{"formula": "cubic ruthenium(IV) oxide", "sg": "Pa3̄, cubic", "case": "point defect Ir_Ru, substituted fraction x = 1/8", "xc": "PET-OMat-S (machine-learned potential)", "substitution energy E_sub [eV]": 0.73}
{"formula": "orthorhombic Cu₂SiSe₃", "sg": "Imm2, orthorhombic", "case": "(100) slab, 11.7-Å-thick slab", "xc": "DFT-PBEsol", "ionization potential [eV]": 5.05}
{"formula": "tetragonal ordered Ta₀.₁₂₅Nb₀.₈₇₅", "sg": "I4/mmm, tetragonal", "xc": "r2SCAN+SOC", "density of states within about 0.4 eV of the Fermi energy [states/eV per atom]": 1.377}
{"formula": "rhombohedral magnesium hexafluorotitanate", "sg": "R3̄, rhombohedral", "case": "point defect Ga_Ti, substituted fraction x = 1/4", "xc": "DFT-HSE06", "remark": "doubtful: it includes the strain energy of another functional's geometry", "substitution energy E_sub [eV]": 9.30}
{"formula": "tetragonal MnCo₅Ga₄", "sg": "P4/mmm, tetragonal", "case": "(101) slab, 11.1-Å-thick slab", "xc": "r2SCAN+rVV10", "remark": "doubtful: the run may have ended in a false, metastable or unconverged electronic or spin state", "net spin moment [Bohr magnetons per atom]": 0.80}
{"formula": "TiV5", "sg": "C2/m", "case": "(110) surface, 14.5 Å film", "xc": "DFT-HSE06", "density of states within about 0.2 eV of the Fermi energy [states/eV per atom]": 0.895}
{"formula": "hexagonal Mg₃Pd₂Ag₃", "sg": "P6̄2m, hexagonal", "case": "(101̄0) slab, 12.6-Å-thick slab", "xc": "r2SCAN+SOC", "computed band gap Eg [eV]": 0.00}
{"formula": "Mg8Bi", "sg": "I4/mmm", "xc": "DFT-PBEsol", "softest optical mode frequency at q = 0 (negative if unstable) [cm-1]": 69.29}